Calculated properties

Pd₂AgCd₃ in P4/mmm, No. 123
functional: r²SCAN
minimum palladium–cadmium bond distance d_min: 2.82 Å
minimum silver–cadmium bond distance d_min: 2.96 Å